Within HSE, rhombohedral Sb3Te2 [R-3m] is found to have a D(E) averaged from about 0.4 eV below to about 0.4 eV above E_F of 0.439 states/eV per atom. trigonal Y2Pt2NiPdIn2 [P3m1] (m/n superlattice, m = 1, n = 1) was studied in MACE-MPA-0 (machine-learned potential), where its shear modulus (VRH average) equals 36.96 GPa, its Young's modulus E in the Hill approximation equals 99.05 GPa, its frequency of the highest optical mode at Γ in the computed cell equals 162.3 1/cm, its ν_VRH equals 0.340, its v_L (polycrystal) equals 3.920 km s⁻¹ and its shear sound speed (polycrystalline) equals 1.930 km s⁻¹.